Compound & Symmetry & Theory & Result \\
\hline
AlLiFr$_2$P$_2$ & Ibam & r2SCAN+rVV10 shifted to the HSE06 gap & calculated onset above band gap 0.21 eV; onset of direct absorption at 10 per μm 2.66 eV; direct absorption at 589 nm 0.00 per μm; efficiency of an ideal solar cell 0.5 μm thick by direct absorption 15.7 % \\
AuSb$_3$Se$_3$ & P2$_1$/m & HSE06 & calculated band gap 0.0 eV \\